First-principles data

RPBE ΔSCF on r²SCAN+rVV10 geometries run on clean CoSi2(111) surface with Si–Co–Si trilayer termination, Cl atom (bonded to Mo, and to Si of the surface; one of 2 alike) of intact adsorbed MoCl5, coverage 0.91 per nm² (remark: not checked against measurements; at best metastable, as a reacted form is lower) finished: BE(Cl 2p3/2) + Φ(adsorbate-free surface) − BE(Cl 2p3/2, Cl bonded to H in HCl gas) = -3.40 eV
PBEsol ΔSCF on r²SCAN+rVV10 geometries run on GaN(10-10) slab with each top Ga terminated by a single OH and each top N by a single H, Cl atom (bonded to Ga of the surface; accepting an H bond from O) of reacted SiMe3Cl (split into C3H10OSi (with OH from the slab, with no bond to the surface) and Cl (on Ga)), coverage 1.01 per nm² (remark: not checked against measurements; other products may be lower) finished: Cl 2p3/2 binding energy shift relative to Cl bonded to Si in gas-phase trimethylchlorosilane = -1.45 eV
HSE06 ΔSCF on r²SCAN+rVV10 geometries run on H–Si(110) (one Si–H bond per top-layer atom), Cl atom (bonded to Si of the surface; one of 2 alike) of reacted Cl2 (split into 2 × Cl (on Si)), coverage 0.80 per nm² (remark: not checked against measurements; other products may be lower) finished: Cl 2p3/2 binding energy minus that of Cl bonded to Cl in gaseous Cl2 = -3.99 eV
RPBE ΔSCF on r²SCAN+rVV10 geometries run on Mo(110) surface with a 1/2 ML (2×1) oxygen overlayer in threefold sites, Cl atom (bonded to Hf, and to Mo of the surface) of intact adsorbed HfCp2Cl2, coverage 0.89 per nm² (remark: not checked against measurements) finished: core-level Cl 2p3/2 binding-energy shift (relative to Cl bonded to Hf in gaseous HfCp2Cl2, after adding the adsorbate-free surface's work function) = -0.42 eV